When CoCuAl2 (Fm-3m) is calculated with rev-vdW-DF2, the density of states within about 0.4 eV of the Fermi energy is 0.519 states/eV per atom.

When the (10-10) face of PdNiGe (P-62m) (5.4-Å-thick slab) is calculated with HSE06, the calculated band gap is 0.0 eV.

When the neutral Ca vacancy in CaAl2Si2 (P63/mmc) (30-site supercell, all Δμ = 0 relative to the elemental phases) is calculated with HSE06 (remark: doubtful: it includes the strain energy of another functional's geometry), the E_f is 3.2 eV.

We ran HSE06 on the (010) face of ScAgSnS3 (Cmcm) (20.5-Å-thick slab) and found that its EA is 4.0 eV.

When a Se atom occupying a Cl lattice site in Fr2SiCl6 (Fm-3m) (1 out of 24) is calculated with r²SCAN, the cell length a is 10.50 Å, the avg. dopant–NN distance is 2.361 Å and the lattice volume change on a per-atom basis is 0.735 %.

When a Cu atom occupying a Pd lattice site (13-fold site) in Pd6Al5 (C2/m) (1 out of 18) is calculated with HISS, the density of states within about 0.4 eV of the Fermi energy is 0.273 states/eV per atom.

We ran r²SCAN on an As atom occupying an O lattice site (next to 1 Fe) in Sr4FeSbO8 (Cmmm) (1 out of 16) (remark: not the ground state) and found that its cell length a is 5.645 Å, its b is 12.96 Å, its cell length c is 5.654 Å, its avg. dopant–NN distance is 2.323 Å and its lattice volume change on a per-atom basis is 4.723 %.

We ran DD-RSH-CAM on the neutral Hf vacancy (site 2 of 2) in HfSnO4 (Pmmm) (24-atom host supercell) and found that its calculated highest occupied to lowest unoccupied eigenvalue gap is 2.530 eV, its total magnetic moment per cell is 4 Bohr magnetons and its largest local spin magnetic moment μ_spin is 0.881 Bohr magnetons.

We ran r²SCAN on the (100) face of TaNb2Al9 (C2/m) (12.8-Å-thick slab) and found that its calculated band gap is 0.0 eV.

When the (10-10) face of Y4AuCu2Zn (R-3m) (5.7-Å-thick slab) is calculated with PBEsol, the density of states within about 0.2 eV of the Fermi energy is 0.832 states/eV per atom.

We ran SCAN+rVV10 on TiCu2 (Cmcm) and found that its density of states within about 0.4 eV of the Fermi energy is 0.523 states/eV per atom.

When the (100) face of Cd5SSe4 (I-4) (19.1-Å-thick slab) is calculated with vdW-DF2, the EA is 5.3 eV.